Calculations on Y₂LaSiO₅N (Cmc2₁, No. 36) with HSE06 yield a theoretical electronic band gap of 4.89 eV.
With HSE06, we obtain for Al₂BeSiO₆ (Pna2₁, No. 33) a theoretical electronic band gap of 8.01 eV.